Silicon incorporated on the gallium sublattice adjacent to a zinc antisite on the gallium site (Si_Ga–Zn_Ga) in InGaZnO4 (indium gallium zinc oxide) in P2/m (Ga and Zn ordered in rows, charge +1, spin 1/2, about C1 symmetry, nucleus: Zn with 4 O at 1.94 to 1.99 Å, 2.5 Å from the atom with the most spin) was studied in HSE06 (remark: the isotropic part lacks core polarization), where its smallest-magnitude principal value of the ⁶⁷Zn hyperfine tensor equals -15.4 MHz, its zinc-67 hyperfine interaction along the principal axis of intermediate coupling strength equals -22.3 MHz and its ⁶⁷Zn HFC tensor eigenvalue of greatest magnitude equals -22.7 MHz.

The reaction Cl(surface) + HF(g) → F(surface) + HCl(g) on Si(100)-(2×1), with one Cl on each dimer atom, after replacing 3.4 Cl per nm² by F (1.18 nm² cell) was studied in (RPA+rSE)@PBEsol//r2SCAN+rVV10 (remark: r2SCAN+rVV10 missed its lab check on metals), where its coverage-averaged reaction energy, 0 → this coverage equals -0.25 eV.

Within r2SCAN with half a core hole, an O atom (neighbours Zn at 2.04 Å (which has 5 O), In at 2.06 Å (5 O), In at 2.09 Å (5 O), Zn at 2.10 Å (5 O)) in amorphous ternary oxide containing indium and zinc in a mole ratio of 1 to 1 (defect-free, quenched sample 4, 1 eV broadening, energy scale calibrated to ZnO's measured peak) (remark: not checked against measurements; a learned potential made the glass) is found to have an absolute height of the 1st of 2 peaks in the oxygen K-edge absorption spectrum of 1.23 Mb and an oxygen K-edge photoabsorption cross section at peak 2 of 2 of 0.76 Mb.

One C atom captured by the Al monovacancy in CoAl (cobalt monoaluminide) in Pm-3m (C next to 4 Co and 1 Al) was studied in r2SCAN (remark: not checked against measurements; run without spin, though r2SCAN would give the crystal moments), where its vacancy trapping energy of interstitial carbon neglecting zero-point energy (positive when trapping is favorable) equals 2.31 eV and its binding energy Eb between the vacancy and the C interstitial (zero-point vibrations included, positive if binding is favourable) equals 2.34 eV.

the elementary step CH3CH(CH3)CH(CH3)CH3* + * → CH3CH(CH3)C(CH3)CH3* + H* on Ru(10-11) was studied in rev-vdW-DF2, where its d(C–H) at the transition state for the bond being cleaved equals 1.55 angstrom, its magnitude of the imaginary frequency at the transition state in the rigid-slab approximation equals 903 1/cm, its transition-state net Bader charge of the adsorbate equals -0.12 e and its E_ZPE(TS) − E_ZPE(IS) equals -0.15 eV.

Within r2SCAN+rVV10, the band of the scissor of NH2 bonded to Si (3 modes per cell) at the reacting site before the step N-H* + Hf(NEtMe)4 → N-Hf(NEtMe)3* + HNEtMe on (101)-oriented alpha-cristobalite SiO2 with 4.9 surface NH2 sites per nm² (1.6 nm² cell) (remark: not checked against measurements; one of several forms of this termination) is found to have an IR band intensity per simulation cell (electric field along the surface normal) of 89 km/mol.

Within r2SCAN ΔSCF on r2SCAN+rVV10 geometries, a surface Ru atom (bonded to 6 Al and 4 Ru, and to 2 C and Ni of the adsorbate; 0.2 Å above the adsorbate-free surface's top heavy atom; one of 2 alike) beside intact adsorbed NiCp2 on bare RuAl(110) (coverage 1.00 per nm²) (remark: its lab check passed, but had no case like this; partly dissociated, with a bond stretched by over 18%; its calibration, in a metal, may not carry over) is found to have a BE(Ru 3d5/2) relative to the Fermi edge with single-line experimental calibration of 279.06 eV.

Within transition-state theory on rev-vdW-DF2//r2SCAN+rVV10, the reaction aniline → C6H6N* + H* (by C-H scission, with the H going to the surface's O) on molybdenum (110) surface with an ordered (2×1) oxygen adlayer in three-fold hollows at half-monolayer coverage (1.12 nm² cell, gas at 10 Pa) (remark: this method missed its lab check on sticking probabilities; with estimated vibrations) is found to have a decadic logarithm of the rate coefficient in s⁻¹ for reaction out of the adsorbed state at 250 °C of 3.5.

An interstitial oxygen atom (O_i) in Cu (copper) in Fm-3m was studied in LAK + defect scattering theory, where its residual resistivity increase per at.% of defects, dilute limit equals 6.86 μΩ cm per at.%.

Within HSE06-D3//r2SCAN+rVV10, adsorbed SF6 on a bare monoclinic HfO2 (-111) surface (coverage 0.76 per nm², intact) (remark: not checked against measurements) is found to have a ΔE_ads (negative means binding) of -0.39 eV.

The reaction C6H9* + H2O → hexyne + OH* at a full inhibitor layer of 3-hexyne (bound by hexyne → C6H9* + ½ H2; 3.4 per nm²) on clean W(110) (1.48 nm² cell) was studied in r2SCAN+rVV10, where its dTS(H–C) of the bond formed in the reaction equals 1.50 angstrom, its dTS(O–H) of the bond cleaved in the reaction equals 1.19 angstrom, its C-W interatomic distance at the TS geometry (min. of 7 bonds broken in the reaction) equals 2.10 angstrom, its longest of the 7 scissile C–W bond lengths in the TS geometry equals 2.42 angstrom, its lower bound on the saddle-point imaginary frequency equals 1161 1/cm and its zero-point energy of the transition state less that of the separated reactants equals 0.00 eV.

Copper incorporated on the titanium sublattice (Cu_Ti) in rutile (titania) (charge 0, spin 3/2, about C1 symmetry, nucleus: Cu with 6 O at 1.96 to 1.99 Å, part of the defect and with the most spin) was studied in DD-PBE0 on HSE06 geometries (remark: transition-metal guests' couplings missed their lab check; a lower, rearranged state exists; much of the isotropic part may be the PAW potential's error; the orbital term is left out, and may be large), where its ⁶³Cu isotropic hyperfine constant equals -173 MHz.

Within r2SCAN, a free-standing (100) slab, 1.16 nm thick, of Ir (iridium) in Fm-3m (6 atomic layers, with 6.7 H atoms/nm² adsorbed in an ordered layer on the top face) is found to have an optimized spacing between layers 1 and 2, counted from the top surface of 1.844 angstrom, an optimized spacing between layers 2 and 3, counted from the top surface of 1.934 angstrom and an optimized spacing between layers 3 and 4, counted from the top surface of 1.937 angstrom.